Simulation summary

Formula & Case & Functional & Remark & Result \\
\hline
β-Si3N4(0001) with 6.0 NH2 and 6.0 NH per nm² & etch step (*N)2(*NH)Si(SH) + H2O(g) → (*N)2Si(OH)(SH)···*NH2 (H2O adding across the Si-N back bond (to *NH)), 1.50 nm² cell & HSE06-D3(BJ)//r²SCAN+rVV10 with a CCSD(T) cluster correction & r2SCAN+rVV10 missed its lab check on barriers & ΔE‡ relative to the adsorbed reactants 2.03 eV; E_TS (relative to separated reactants) 1.64 eV; activation energy of the reverse reaction 0.82 eV \\
otherwise clean Si (001)-2×1 surface with −1.5% in-plane lattice strain & reaction H* + H* → H2(g) (recombinative desorption) at the two atoms of one dimer (Si-H and Si-H), 2.29 nm² simulation cell & r²SCAN+rVV10 & this method missed its lab check on barriers & E_act 2.46 eV; reverse activation energy from the adsorbed products 0.47 eV \\
α-Al2O3(0001) slab with a fluorinated surface holding 15.3 F per nm² & ligand transfer F* + Hacac → acac* + HF, which hands acac to a top Al atom (originally bonded to 3 O and 3 F), in-plane supercell area: 1.37 nm2 & ωB97M-V//r²SCAN+rVV10 & r2SCAN+rVV10 missed its lab check on barriers; a higher saddle may lie on the way; a lower path may exist; a surface atom is also pulled from its site; the saddle may be that of another motion & intrinsic barrier from the adsorbed state 1.94 eV; E_TS relative to the separated reactants 1.44 eV; reverse activation energy from the adsorbed products 0.00 eV \\
bare (100) face of TiN & reaction [C4H10O3Si]H* + MoCl5 → [C4H10O3Si]MoCl4* + HCl at a full inhibitor layer of butyltrihydroxysilane (bound by Si(nBu)(OH)3 → SiC4H11O3* + ½ H2; 5.6 per nm²), less one molecule per cell,, 1.78 nm² periodic slab model & rev-vdW-DF2//r²SCAN+rVV10 & not checked against measurements; the adsorbed precursor is ionized, so this holds only at about one per cell & transition-state energy relative to the adsorbed state 1.97 eV \\
SiO2(0001) (α-quartz, 9.7 geminal SiOH/nm²) & etch step (*O)SiF3 + MeOH(g) → *OH + SiF3(OCH3)(g) (MeOH breaking the last Si-O back bond; once the site has reacted with 1 HF), lateral cell size: 1.44 nm² & HSE06-D3(BJ)//r²SCAN+rVV10 & r2SCAN+rVV10 missed its lab check on barriers & ΔE‡ relative to the adsorbed reactants 1.24 eV; E_TS (relative to separated reactants) 0.68 eV; reverse activation energy relative to the adsorbed products 0.70 eV; ΔE_overall (maximum of later-state minus earlier-state energy, incl. desorption) 1.24 eV \\
monolayer MoS2 & etch step Cl2(g) → Cl (held as an anion, near the surface but with no covalent bond to it) + Cl (on 1 S) (Cl2 breaking its Cl-Cl bond), 1.40 nm² cell & HSE06-D3(BJ)//r²SCAN+rVV10 & not checked against measurements; a lower path may exist & intrinsic barrier from the adsorbed state 1.53 eV; E_TS relative to the separated reactants 1.23 eV; E_a,rev 0.24 eV; overall activation energy, taken as the largest climb from any state to a later one 1.53 eV \\
H/Si(001)-(2×1), H-covered everywhere but the reaction site & reaction Si2H6(g) → SiH3* + SiH3* (dissociative adsorption; SiH3 goes to the Si atom and SiH3 to the Sn atom) at the two atoms of one dimer (bare Si and bare Sn), 2.36 nm² simulation cell & HSE06-D3(BJ)//r²SCAN+rVV10 & r2SCAN+rVV10 missed its lab check on barriers; one fragment hasn't reached its own site & forward reaction barrier from the adsorbed state 0.37 eV; TS energy vs. separated reactants -0.32 eV; overall reaction barrier, maximum energy rise from any state to a subsequent state 0.37 eV \\
OH-terminated amorphous HfO2 (6.7 OH nm⁻²) & reaction O-H* + Ru(PhEt)(Et-chd) → O-Ru(PhEt)(Et-chd·H)* (Ru(PhEt)(Et-chd) = (1-ethyl-1,4-cyclohexadiene)(ethylbenzene)ruthenium), 1.19 nm² periodic slab model & HSE06-D3(BJ)//r²SCAN+rVV10 & r2SCAN+rVV10 missed its lab check on barriers; a lower path may exist; a structure isn't fully relaxed; crowded by its periodic images; one patch of a glass that a learned potential made & transition-state energy relative to the adsorbed state 1.54 eV; apparent activation energy relative to the separated reactants -0.10 eV \\
clean W(110) & reaction Si(OH)(OtBu)3 → C12H27O4Si* + H* (by C-H scission; Si(OH)(OtBu)3 = tris(tert-butoxy)(hydroxy)silane), 1.13 nm² periodic slab model & optB88-vdW//r²SCAN+rVV10 & r2SCAN+rVV10 missed its lab check on barriers; crowded by its periodic images; the adsorbed molecule has a nearly broken bond & transition-state energy relative to the adsorbed state 0.53 eV \\
clean Mo(110) & reaction Mo(NMe2)4 → C8H23MoN4* + H* (by C-H scission; Mo(NMe2)4 = tetrakis(dimethylamido)molybdenum) at a full inhibitor layer of bis(dimethylamino)dimethylsilane (bound by SiMe2(NMe2)2 → SiC6H17N2* + ½ H2; 2.0 per nm²), 1.54 nm² periodic slab model & rev-vdW-DF2//r²SCAN+rVV10 & not checked against measurements; its electronic state is in doubt; the inhibitors move aside, over an unknown barrier & transition-state energy relative to the adsorbed state 1.68 eV \\
H-precovered Si(001)-(2×1), reaction site excepted, with one C atom as the nearest non-bonded top-layer neighbour of like type & reaction Ge2H6(g) → GeH3* + GeH3* (dissociative adsorption) at the two atoms of one dimer (bare Si and bare Si), 2.36 nm² simulation cell & HSE06-D3(BJ)//r²SCAN+rVV10 & r2SCAN+rVV10 missed its lab check on barriers; a lower path may exist & forward reaction barrier from the adsorbed state 0.57 eV; TS energy vs. separated reactants -0.06 eV; overall reaction barrier, maximum energy rise from any state to a subsequent state 0.57 eV \\
Si0.5Ge0.5(100)-(2×1), with one H on each dimer atom & reaction Si-H* + SiH3(NiPr2) → Si-SiH3* + HNiPr2 (ligand exchange on a hydrogen-ended surface), 1.22 nm² cell & HSE06-D3(BJ)//r²SCAN+rVV10 & not checked against measurements; a higher saddle may lie on the way; one random arrangement of the alloy & forward reaction barrier from the adsorbed state 0.78 eV; TS energy vs. separated reactants 0.18 eV; reverse barrier from an intermediate 0.69 eV; ΔE‡_overall, largest rise from any state to a subsequent one, desorption step included 0.78 eV \\